Computed values

Q: What does r²SCAN give for DyFeCo3Ga in Cccm (remark: 4f moments left out)?
A: The magnetic moment is 1.17 μB/atom.

Q: What does r²SCAN give for Cu4BaAs2 in R-3m, No. 166?
A: The magnetic moment is 0.00 μB/atom.

Task: estimate the r2SCAN+rVV10 result for the (310) surface of luzonite Ga3AlAs4 in P-43m.
Answer: surface energy 1.07 J/m2

Task: estimate the r²SCAN result for CuTi3 in P4/mmm, No. 123.
Answer: density 5.48 g/cm³, energy above competing phases 37 meV/atom, cohesive energy 4.54 eV/atom and states at Fermi level 0.72 per eV per atom

Task: estimate the r²SCAN result for Cs2MnAs2 in Ibam.
Answer: density 4.26 g/cm³, energy above competing phases 91 meV/atom, cohesive energy 2.61 eV/atom and states at Fermi level 0.43 per eV per atom

Q: What does DD-r2SCANH with spin-orbit coupling give for BaP8 in P-1, No. 2?
A: The excess of the least direct gap over the band gap by DD-r2SCANH is 0.38 eV.

Task: estimate the r²SCAN result for spinel CdY2Se4.
Answer: formation energy -1.79 eV/atom

Task: estimate the r²SCAN result for a BiSn2Ca5(001) slab in I4/mcm, No. 140 (remark: on (001), N next to Ca, H to Bi and Ca).
Answer: barrier to splitting adsorbed NH3 in r2SCAN 0.92 eV, barrier to splitting gaseous NH3 in r2SCAN 0.00 eV and transition-state energy for splitting NH3 in r2SCAN 0.002 eV

Task: estimate the r²SCAN result for ZnRh7 in Fm-3m, No. 225.
Answer: formation energy -0.09 eV/atom

Q: What does the RPA on parting layers (on PBEsol's orbitals, with r2SCAN+rVV10's spacing and relaxation) give for stannous sulfate (SnSO4) in P-1, No. 2?
A: The exfoliation energy by the RPA is 15.2 meV/Å².

Task: estimate the r2SCAN+U+rVV10 result for CuV(PO4)2 in P-1.
Answer: density 3.91 g/cm³ and energy above competing phases 8 meV/atom

Task: estimate the HSE06 result for Ca2PbAlF9 in P-1.
Answer: theoretical band gap 7.41 eV

Task: estimate the r²SCAN result for Pr2VO8As in I-4m2, No. 119.
Answer: bulk modulus 124 GPa

Q: What does r²SCAN give for Ga6Y in P4/nbm, No. 125?
A: The magnetic moment is 0.00 μB/atom.

Task: estimate the r2SCAN+rVV10 result for Al2MnHg4Te8 in I-4m2, No. 119.
Answer: density 6.55 g/cm³, energy above competing phases 9 meV/atom and cohesive energy 2.61 eV/atom

Q: What does RPBE give for a LaBaSi2(010) slab in Cmcm, No. 63?
A: The adsorption energy of H by RPBE is -0.35 eV, the adsorption energy of NH by RPBE is -0.20 eV and the adsorption energy of H less that of NH by RPBE is -0.15 eV.

Q: What does r²SCAN give for GaMoSi in Cmcm, No. 63?
A: The volume is 14.4 Å³/atom.

Q: What does r2SCAN+rVV10 give for BiSn2Sr5 in I4/mcm, No. 140?
A: The volume is 37.1 Å³/atom.

Task: estimate the r2SCAN+rVV10 result for Cu2BaGeTe4 in Ama2, No. 40.
Answer: magnetic moment 0.00 μB/atom

Task: estimate the G₀W₀@r2SCAN result for cesium trivanadate (CsV3O8) in P21/m, No. 11 (start: r²SCAN).
Answer: least direct gap by G0W0 from r2SCAN 3.76 eV and excess of the least direct gap over the band gap by G0W0 from r2SCAN 0.12 eV

Task: estimate the HSE06 result for MnNa2O3 in C2/m, No. 12.
Answer: theoretical least direct gap 3.95 eV

Q: What does r²SCAN give for the (111) surface of Zr2BeAs in P21/m?
A: The work function is 3.92 eV.

Task: estimate the the study of adsorption in HSE06 (starting from r2SCAN's structures) result for an ilmenite zinc metastannate(0001) slab (slab: large).
Answer: adsorption energy of OH by HSE06 2.43 eV

Q: What does r²SCAN give for AlY3N2 in P63/mmc, No. 194?
A: The shear modulus is 73 GPa and the Young's modulus is 180 GPa.